Simulation summary

In experiments on bulk NaPb3 (cubic, Pm-3m), the band gap is 0 eV (a metal, no gap). revPBE+D3(BJ) predicts that the (111) surface plane of Cu3Au-type NaPb3 (16.8 Å thick layer) has a theoretical band gap of 0.00 eV. DFT (PBEsol) predicts that a neutral In vacancy (next to 3 As and 1 Sb) in In2Al3As4Sb [R3m] (30-atom cell) (remark: doubtful) has a net spin magnetization integrated over the cell of 0.003 μ_B and a max. atomic spin moment m_s of 0.000 μ_B.